DFT results

Q: What does HSE06, as a correction to r2SCAN+rVV10 give for a (001)-oriented Al2CuAsSe2 surface (I-4m2, tetragonal)?
A: The HSE06-calculated ionization energy (IE) is 5.36 eV and the hybrid-functional (HSE06) electron affinity at the most stable facet is 3.43 eV.

Task: estimate the DFT (r2SCAN) result for Sn8Al15MnO32 (P1, triclinic).
Answer: elastic shear modulus 33 GPa and elastic modulus (E) 85 GPa

Task: estimate the DFT (r2SCAN) result for Ni4Ca3Si4 (Immm, orthorhombic).
Answer: DFT-r2SCAN adsorption energy of atomic carbon 2.27 eV, r²SCAN adsorption energy of CH3 0.15 eV and E_ads(C) − E_ads(CH3) (r²SCAN) 2.12 eV

Task: estimate the PET-OMat result for RuInO4 (P2/c, monoclinic) (temperature: 1600).
Answer: max(αa, αb, αc) − min(αa, αb, αc) for 300–1600 K (MD, universal ML potential) 17.1 10⁻⁶/K

Q: What does DFT (r2SCAN) give for a (001)-oriented SnSc3O surface (P4/mbm, tetragonal)?
A: The specific surface energy is 1.08 J/m².

Q: What does DFT (r2SCAN) give for ZnK4As2 (R-3m, rhombohedral)?
A: The ΔE for the lowest-energy site swap of two unlike atoms is 1.63 eV.

Task: estimate the DFT (r2SCAN) result for an interstitial oxygen atom in Hf5Si3N (P6_3/mcm, hexagonal) (remark: with one N atom pushed out of its site).
Answer: volume change on inserting one O atom 5.3 Å^3

Task: estimate the r2SCAN0 result for CrMg31O32 (P4/mmm, tetragonal).
Answer: atomic volume 9.2 A^3/atom

Q: What does DFT (r2SCAN) give for an interstitial silicon atom in AlZr2C MAX phase (P6_3/mmc, hexagonal)?
A: The Si binding energy (one added atom) is 1.53 eV, the volume change on inserting one Si atom is 1.0 Å^3 and the change in total magnetization of the cell upon insertion of one Si atom is 0.00 μ_B.

Q: What does r2SCAN+rVV10 give for BeZnGe2As4 (I-4)?
A: The average surface energy γ_avg of the Wulff particle is 0.991 J/m², the dominant facet family's share of the equilibrium crystal shape (ECS) area is 31 %, the flatness of the crystal's equilibrium form is 1, the elongation of the equilibrium crystal shape is 1.01, the sphericity Ψ of the equilibrium particle shape is 0.96 and the nanoparticle formation energy (size 5 nm) is -0.059 eV per atom.

Q: What does RPBE give for a (0001)-oriented In3Te4 surface (R-3m, rhombohedral)?
A: The E_ads of CO (RPBE) is -0.01 eV, the E_ads of COOH (RPBE) is 0.71 eV and the RPBE adsorption energy difference (CO minus COOH) is -0.72 eV.

Q: What does r2SCAN+rVV10 give for Zn2CdMg2Se5 (Imm2, orthorhombic)?
A: The bulk modulus B0 is 57 GPa.